DFT results

Calculations on Ag₅Mn (Amm2) with PBEsol+DMFT (remark: not the ground state) yield a largest long-lived d-shell local moment in the paramagnetic state of 3.821 Bohr magnetons and a largest unscreened (instantaneous) d-shell local moment of 3.894 Bohr magnetons. Calculations on Co₁₀WNb (P312) with PBEsol+DMFT yield a largest long-lived d-shell local moment in the paramagnetic state of 0.489 Bohr magnetons, a largest unscreened (instantaneous) d-shell local moment of 1.733 Bohr magnetons and a quasiparticle mass renormalisation of 1.696. With PBEsol+DMFT, we obtain for Ga₂NiMgCa (P4/mmm) (pressure: 6 GPa) a largest long-lived d-shell local moment in the paramagnetic state of 0.028 Bohr magnetons, a largest unscreened (instantaneous) d-shell local moment of 0.872 Bohr magnetons and a quasiparticle mass renormalisation of 1.034. With PBEsol+DMFT, we obtain for beta-MoGe2 (I4/mmm) (-0.8% uniaxial strain along [110]) a largest long-lived d-shell local moment in the paramagnetic state of 0.070 Bohr magnetons, a largest unscreened (instantaneous) d-shell local moment of 1.711 Bohr magnetons and a quasiparticle mass renormalisation of 1.069. With PBEsol+DMFT, we obtain for Fe5S6 (P-31c) a largest long-lived d-shell local moment in the paramagnetic state of 0.466 Bohr magnetons, a largest unscreened (instantaneous) d-shell local moment of 1.715 Bohr magnetons and a quasiparticle mass renormalisation of 1.566. Calculations on Cu₅TiAs (P4/mmm) with PBEsol+DMFT yield a largest long-lived d-shell local moment in the paramagnetic state of 0.438 Bohr magnetons, a largest unscreened (instantaneous) d-shell local moment of 1.720 Bohr magnetons and a quasiparticle mass renormalisation of 1.222. Calculations on Nb₂Ti₂C₃ (R-3m) with PBEsol+DMFT yield a largest long-lived d-shell local moment in the paramagnetic state of 0.114 Bohr magnetons, a largest unscreened (instantaneous) d-shell local moment of 1.656 Bohr magnetons and a quasiparticle mass renormalisation of 1.117. With PBEsol+DMFT, we obtain for MnCr₃Se₈ (R-3m) ((0001) plane strained biaxially by -4.5%, remaining dimensions unchanged) a largest long-lived d-shell local moment in the paramagnetic state of 2.844 Bohr magnetons and a largest unscreened (instantaneous) d-shell local moment of 3.148 Bohr magnetons. Calculations on PbTi₅ (Cmmm) with PBEsol+DMFT yield a largest long-lived d-shell local moment in the paramagnetic state of 0.626 Bohr magnetons, a largest unscreened (instantaneous) d-shell local moment of 1.751 Bohr magnetons and a quasiparticle mass renormalisation of 1.376. With PBEsol+DMFT, we obtain for Co₈Ir (I4/mmm) (pressure: 12 GPa) a largest long-lived d-shell local moment in the paramagnetic state of 0.498 Bohr magnetons, a largest unscreened (instantaneous) d-shell local moment of 1.549 Bohr magnetons and a quasiparticle mass renormalisation of 1.774. With PBEsol+DMFT, we obtain for MoSnSe₃Te (Pm) a largest long-lived d-shell local moment in the paramagnetic state of 0.201 Bohr magnetons, a largest unscreened (instantaneous) d-shell local moment of 1.827 Bohr magnetons and a quasiparticle mass renormalisation of 1.104. With PBEsol+DMFT, we obtain for Mn2SSe2 (R-3m) a largest long-lived d-shell local moment in the paramagnetic state of 4.075 Bohr magnetons and a largest unscreened (instantaneous) d-shell local moment of 4.200 Bohr magnetons. With PBEsol+DMFT, we obtain for TiW₂S₂Se₂Te₂ (P3m1) a largest long-lived d-shell local moment in the paramagnetic state of 0.368 Bohr magnetons, a largest unscreened (instantaneous) d-shell local moment of 1.674 Bohr magnetons and a quasiparticle mass renormalisation of 1.217. Calculations on manganese(II) nitride (I4/mmm) with PBEsol+DMFT (remark: not the ground state) yield a largest long-lived d-shell local moment in the paramagnetic state of 3.716 Bohr magnetons and a largest unscreened (instantaneous) d-shell local moment of 3.888 Bohr magnetons. With PBEsol+DMFT, we obtain for RuScNa₂O₆ (P4/mmm) (P4/mmm ordering, 67% unlike pairs) a largest long-lived d-shell local moment in the paramagnetic state of 0.501 Bohr magnetons, a largest unscreened (instantaneous) d-shell local moment of 1.737 Bohr magnetons and a quasiparticle mass renormalisation of 1.277. With PBEsol+DMFT, we obtain for GaAl₂Fe₃ (P-3m1) a largest long-lived d-shell local moment in the paramagnetic state of 0.645 Bohr magnetons, a largest unscreened (instantaneous) d-shell local moment of 1.768 Bohr magnetons and a quasiparticle mass renormalisation of 1.745. Calculations on Au₂Nb (P6/mmm) ((0001) in-plane biaxial strain of +3%) with PBEsol+DMFT yield a largest long-lived d-shell local moment in the paramagnetic state of 0.125 Bohr magnetons, a largest unscreened (instantaneous) d-shell local moment of 1.779 Bohr magnetons and a quasiparticle mass renormalisation of 1.133. With PBEsol+DMFT, we obtain for CuAg₄CoW₂ (P4/mmm) a largest long-lived d-shell local moment in the paramagnetic state of 0.455 Bohr magnetons, a largest unscreened (instantaneous) d-shell local moment of 1.577 Bohr magnetons and a quasiparticle mass renormalisation of 1.159. Calculations on Cr₂VNb₂N₅ (R3m) with PBEsol+DMFT yield a largest long-lived d-shell local moment in the paramagnetic state of 2.507 Bohr magnetons and a largest unscreened (instantaneous) d-shell local moment of 2.821 Bohr magnetons. With PBEsol+DMFT, we obtain for NiSrBaSbO₆ (F-43m) ((001) in-plane biaxial strain of -2%) a largest long-lived d-shell local moment in the paramagnetic state of 0.709 Bohr magnetons, a largest unscreened (instantaneous) d-shell local moment of 1.367 Bohr magnetons and a quasiparticle mass renormalisation of 2.770. Calculations on Ga₂Mn₅Ge (I-4m2) ((001) in-plane biaxial strain of +2%) with PBEsol+DMFT (remark: not the ground state; doubtful: the result may owe much to the strain of another method's geometry) yield a largest long-lived d-shell local moment in the paramagnetic state of 2.436 Bohr magnetons and a largest unscreened (instantaneous) d-shell local moment of 2.917 Bohr magnetons. With PBEsol+DMFT, we obtain for C12H14MnN4O14 (P-1) (at 0.5 GPa) a largest long-lived d-shell local moment in the paramagnetic state of 4.741 Bohr magnetons and a largest unscreened (instantaneous) d-shell local moment of 4.768 Bohr magnetons. Calculations on NbTl₂Br₂I₄ (I4/mmm) (lattice fixed to that of Cs₂NbBr₂I₄) with PBEsol+DMFT yield a largest long-lived d-shell local moment in the paramagnetic state of 0.972 Bohr magnetons and a largest unscreened (instantaneous) d-shell local moment of 1.724 Bohr magnetons. Calculations on ZnCoMn₂ (F-43m) with PBEsol+DMFT (remark: not the ground state) yield a largest long-lived d-shell local moment in the paramagnetic state of 3.305 Bohr magnetons and a largest unscreened (instantaneous) d-shell local moment of 3.512 Bohr magnetons. Calculations on delta′-niobium nitride (P6₃/mmc) with PBEsol+DMFT yield a largest long-lived d-shell local moment in the paramagnetic state of 0.000 Bohr magnetons, a largest unscreened (instantaneous) d-shell local moment of 1.566 Bohr magnetons and a quasiparticle mass renormalisation of 1.072. With PBEsol+DMFT, we obtain for VFeAu4 (Cmmm) a largest long-lived d-shell local moment in the paramagnetic state of 2.354 Bohr magnetons and a largest unscreened (instantaneous) d-shell local moment of 2.702 Bohr magnetons. With PBEsol+DMFT, we obtain for NiCo₄Pt (P3m1) a largest long-lived d-shell local moment in the paramagnetic state of 1.153 Bohr magnetons, a largest unscreened (instantaneous) d-shell local moment of 1.734 Bohr magnetons and a quasiparticle mass renormalisation of 2.450. Calculations on Sr2PtNiO6 (R-3) (-1.5% biaxial strain in the (11-20) plane, other dimensions held) with PBEsol+DMFT yield a largest long-lived d-shell local moment in the paramagnetic state of 0.190 Bohr magnetons and a largest unscreened (instantaneous) d-shell local moment of 1.265 Bohr magnetons. Calculations on W2VSnSe8 (P3m1) with PBEsol+DMFT yield a largest long-lived d-shell local moment in the paramagnetic state of 0.931 Bohr magnetons, a largest unscreened (instantaneous) d-shell local moment of 2.035 Bohr magnetons and a quasiparticle mass renormalisation of 1.579. With PBEsol+DMFT, we obtain for L12 TiCo3 (Pm-3m) a largest long-lived d-shell local moment in the paramagnetic state of 0.341 Bohr magnetons, a largest unscreened (instantaneous) d-shell local moment of 1.615 Bohr magnetons and a quasiparticle mass renormalisation of 1.631. Calculations on Rh₂CoFe₅ (I4/mmm) ((001) plane strained biaxially by -2.25%, remaining dimensions unchanged) with PBEsol+DMFT yield a largest long-lived d-shell local moment in the paramagnetic state of 2.368 Bohr magnetons and a largest unscreened (instantaneous) d-shell local moment of 2.655 Bohr magnetons. With PBEsol+DMFT, we obtain for Ni₇CoB₄ (Amm2) a largest long-lived d-shell local moment in the paramagnetic state of 0.377 Bohr magnetons, a largest unscreened (instantaneous) d-shell local moment of 1.459 Bohr magnetons and a quasiparticle mass renormalisation of 1.473.